crystal  case  method  remark  E_m(ΔV/V_0 = -1.5%, hydrostatic strain) [eV]  E_m(ΔV/V_0 = +1.5%, hydrostatic strain) [eV]  E_m at -2% biaxial (001) in-plane strain [eV]  E_m at +2% biaxial (001) in-plane strain [eV]  migration energy at -1% strain under uniaxial stress along [100], most favorable orientation [eV]  migration energy at +1% strain under uniaxial stress along [100], most favorable orientation [eV]
hcp Co  vanadium–vacancy pair moving on the Co sublattice, path: the lowest for long-range travel  RPBE  a rival form or path lies close; this method missed its lab check  0.919  0.844  0.930  0.810  0.845  0.844
theta-TaN  Pt–vacancy pair moving on the Ta sublattice, path: the lowest for long-range travel within one plane  PBEsol  a rival form or path lies close; a doubtful electronic state; not checked against measurements  3.649  3.470  3.837  3.161  3.539  3.470